RPBE run on C at the asymmetric 33.6° grain boundary (-2 -13 5)/(-3 -3 2) (Σ33) in bcc Mo, lowest arrangement found, 2.86 solute atoms per nm² (remark: not checked against measurements; a lower structure may exist) finished: E_seg relative to the most stable site in bulk Mo, averaged per solute atom (negative if bound) = -2.13 eV